Computed values

AM05 gives the (010) ordered CdSe$_{0.6}$Te$_{0.4}$ surface (space group #160) (4.4 Å film) (remark: doubtful: it includes the strain energy of another functional's geometry) a surface energy σ of 0.23 J/m2.

HISS predicts that a nanosheet of MoNbS$_{2}$Se$_{2}$ (space group #12) (1 layer) has a calculated VBM–CBM gap of 0.00 eV.

r2SCAN+rVV10 predicts that neutral H in an interstitial position (H$_{i}$) in ordered Y$_{3}$Sc$_{0.5}$Ga$_{0.5}$N$_{4}$ (space group #166) (48-atom cell, from the pure elements) has an energy of formation of 0.35 eV.

DFT (PBEsol) gives neutral Pb on the S site (Pb$_{S}$) (site 3 of 3) in ordered PbS$_{0.625}$Se$_{0.125}$Te$_{0.25}$ (space group #10) (32-atom cell) a calculated ε(lowest unoccupied) − ε(highest occupied) of 0.000 eV.

DFT (PBEsol) gives Zr3RuZn2 (space group P-3m1) (remark: without LO-TO splitting) a maximum zone-center phonon frequency (no LO-TO splitting) of 225 cm^-1.

HSE06 hybrid DFT gives HfTi2Se (space group Cmcm) (remark: doubtful: it includes the strain energy of another functional's geometry) an E$_{form}$ of -0.75 eV atom⁻¹.

HSE06 hybrid DFT gives La3FeC3 (space group Cmcm) a calculated VBM–CBM gap of 0.00 eV.

r2SCAN+D4 gives a neutral As-site vacancy (V$_{As}$) in Hg$_{3}$As$_{2}$Cl$_{2}$ (space group #2) (35-atom cell, from the pure elements) (remark: doubtful: it includes the strain energy of another functional's geometry) an energy of formation of 1.27 eV.